| crystal | symmetry | case | theory | result |
|---|---|---|---|---|
| O8Sr2Ti3 | #59 | - | r2SCAN | electronic permittivity by r2SCAN 5.04 |
| CuS3Sb | #14 | - | HSE06 | calculated least direct gap 1.79 eV; calculated band gap with spin-orbit coupling 1.71 eV |
| VS2Br2 | P-1 | - | r²SCAN+rVV10 | energy of formation -0.82 eV per atom |
| CuHgMn2O6 | #12 | - | harmonic phonons (r²SCAN+U, with PBEsol+U's Born charges) | lowest optical phonon at Γ (negative if imaginary) by r2SCAN+U 71 cm⁻¹; highest phonon at Γ without the LO shift by r2SCAN+U 634 cm⁻¹; lowest phonon among the waves that double the cell (negative if imaginary) by r2SCAN+U 32 cm⁻¹; most imaginary phonon (negative, or 0 if there is none) by r2SCAN+U 0 cm⁻¹; top of the phonon spectrum by r2SCAN+U 673 cm⁻¹; mean phonon frequency by r2SCAN+U 379 cm⁻¹ |
| AgCuInGaTe4 | I-4 | - | r2SCAN | density 5.90 g/cm³; energy above competing phases 6 meV/atom; cohesive energy 2.99 eV/atom |
| AuGaK2 | #160 | - | r²SCAN, from the optical spectrum | plasma energy of the free electrons 4.75 eV |
| MnNiSn | #216 | (110) surface | r2SCAN | work function 4.34 eV |
| LaNi2ScSi2 | #164 | - | Meep, on r²SCAN | contrast of the mask's dense lines 94.3 %; mask's difference in best focus between two pitches 8.1 nm |
| Mo4O19Sr7 | #12 | - | HSEsol | calculated band gap 3.55 eV |
| NaY(SeO3)2 | Pna21 | (010) surface | r2SCAN | surface energy 0.41 J/m² |
| Mg2S3Zn | #9 | - | r2SCAN | bulk modulus 65 GPa |
| YZr2N3 | Immm | - | r2SCAN | resistivity at 300 K of a square wire 8 nm wide in r2SCAN, with any correction for spin-orbit coupling 25.5 μΩ cm; Drude lifetime of the electrons at 300 K in r2SCAN, with any correction for spin-orbit coupling 6.2 fs; phonon-limited resistivity at 77 K by Ziman's formula in r2SCAN, with any correction for spin-orbit coupling 1.44 μΩ cm; plasma energy in r2SCAN, with any correction for spin-orbit coupling 6.69 eV; rise of the phonon-limited resistivity with temperature at 300 K in r2SCAN, with any correction for spin-orbit coupling 0.436 % per K; ratio of the highest to the lowest resistivity by direction 1.20 |